Computed values

compound; system; theory; remark; adsorption energy for molecular (undissociated) adsorption, negative if favourable [eV]
a-Si3N4 slab terminated by NH2 (4.3 nm⁻²) and NH (4.3 nm⁻²); butanoic acid adsorbed, supercell area of 1.16 nm²; rev-vdW-DF2//r2SCAN+rVV10; "not checked against measurements; one patch of a glass that a learned potential made; the slab has a lower form"; -1.03
native oxide of molybdenum, modeled as amorphous MoO3 with 4.1 OH per nm²; (dimethylamino)trimethylsilane adsorbed, supercell area of 1.46 nm²; HSE06-D3(BJ)//r2SCAN+rVV10; "not checked against measurements; a lower, reacted state exists; an electron probably moves on adsorption; one patch of a glass that a learned potential made; the adsorbed molecule is an ion"; -0.69
bare Ru(0001); "tricarbonyl(2,3-dimethylbutadiene)ruthenium adsorbed on a full inhibitor layer of butylphosphonic acid (bound by BuPO3H2 → PC4H10O3* + ½ H2; 5.7 per nm²), 1.57 nm² cell"; r2SCAN+rVV10; "not checked against measurements; the reference layer relaxed to a lower form"; -0.49
amorphous SiO2 with 4.1×10¹⁴ OH/cm²; "bis(ethylcyclopentadienyl)ruthenium adsorbed on a full inhibitor layer of trimethoxy(propyl)silane (bound by Si(nPr)(OMe)3 + H* → SiC5H13O2* + CH4O; 2.8 per nm²), less one molecule per cell,, supercell area of 1.45 nm²"; HSE06-D3(BJ)//r2SCAN+rVV10; "not checked against measurements; one patch of a glass that a learned potential made; the slab has a lower form"; -0.84
TiN(111) with θ(O) = 1 at the next N sites and θ(H) = 1/3 on top of the O; dichlorobis(cyclopentadienyl)hafnium adsorbed, supercell area of 0.93 nm²; RPBE//r2SCAN+rVV10; not checked against measurements; 0.13
amorphous TiO2 with 4.1×10¹⁴ OH/cm²; "TiCl4 adsorbed on a full inhibitor layer of aniline (bound by aniline + OH* → C6H6N* + H2O; 2.7 per nm²), supercell area of 1.46 nm²"; optB88-vdW//r2SCAN+rVV10; "not checked against measurements; one patch of a glass that a learned potential made"; -1.92
clean W(110) surface; MoCl5 adsorbed, supercell area of 1.13 nm²; r2SCAN+rVV10; a lower, reacted state exists; -6.79
clean (001) surface of C54-TiSi2; dichlorobis(cyclopentadienyl)hafnium adsorbed, supercell area of 1.57 nm²; RPBE//r2SCAN+rVV10; "not checked against measurements; the adsorbed molecule has a nearly broken bond; the slab has a lower form"; -0.12
AlN(0001) with 0.75 ML NH2 + 0.25 ML NH3 on the surface Al atoms; tricarbonyl(1,3-cyclohexadiene)ruthenium adsorbed, supercell area of 1.00 nm²; rev-vdW-DF2//r2SCAN+rVV10; "not checked against measurements; the polar slab has an unscreened field"; -0.51
amorphous HfO2 with 6.7×10¹⁴ OH/cm²; trimethylindium adsorbed, supercell area of 1.19 nm²; rev-vdW-DF2//r2SCAN+rVV10; "not checked against measurements; one patch of a glass that a learned potential made"; -0.95
amorphous Al2O3 with 7.2×10¹⁴ OH/cm²; "MoO2Cl2 adsorbed on a full inhibitor layer of butyltrihydroxysilane (bound by Si(nBu)(OH)3 + OH* → SiC4H11O3* + H2O; 3.6 per nm²), supercell area of 1.11 nm²"; optB88-vdW//r2SCAN+rVV10; "not checked against measurements; includes a rearrangement of the surface; one patch of a glass that a learned potential made; the slab has a lower form"; -0.71
clean Mo(110) surface; (benzene)(1,3-cyclohexadiene)ruthenium adsorbed, supercell area of 1.12 nm²; optB88-vdW//r2SCAN+rVV10; "not checked against measurements; crowded by its periodic images; the adsorbed molecule has a nearly broken bond"; -4.54
native oxide of tungsten, modeled as amorphous WO3 with 4.1 OH per nm²; dichlorobis(cyclopentadienyl)hafnium adsorbed, supercell area of 1.46 nm²; rev-vdW-DF2//r2SCAN+rVV10; "not checked against measurements; one patch of a glass that a learned potential made"; -0.89
clean Cu(111) surface; "HfI4 adsorbed on a full inhibitor layer of pyridine (bound by pyridine → C5H4N* + ½ H2; 4.7 per nm²), less one molecule per cell,, supercell area of 1.48 nm²"; rev-vdW-DF2//r2SCAN+rVV10; "not checked against measurements; the inhibitors move aside, over an unknown barrier"; -1.13
hydroxylated (-111) surface of monoclinic ZrO2, with 4.5 bridging OH groups per nm²; "tetrakis(dimethylamido)zirconium adsorbed on a full inhibitor layer of (dimethylamino)trimethylsilane (bound by SiMe3(NMe2) + H* → SiC3H9* + C2H7N; 3.0 per nm²), less one molecule per cell,, supercell area of 1.33 nm²"; optB88-vdW//r2SCAN+rVV10; "not checked against measurements; includes a rearrangement of the surface"; -1.23
2×1-reconstructed Si(100) with both atoms of each dimer terminated by one Cl apiece; SiCl4 adsorbed, supercell area of 1.18 nm²; optB88-vdW//r2SCAN+rVV10; not checked against measurements; -0.38
amorphous Ta2O5 with 4.7×10¹⁴ OH/cm²; MoO2Br2 adsorbed, supercell area of 1.27 nm²; r2SCAN+rVV10; "not checked against measurements; includes a surface proton's move; one patch of a glass that a learned potential made; the slab has a lower form"; -1.57
clean Co(0001) surface; "HfCl4 adsorbed on a full inhibitor layer of butanethiol (bound by BuSH → C4H9S* + ½ H2; 6.1 per nm²), supercell area of 1.47 nm²"; r2SCAN+rVV10; not checked against measurements; -0.31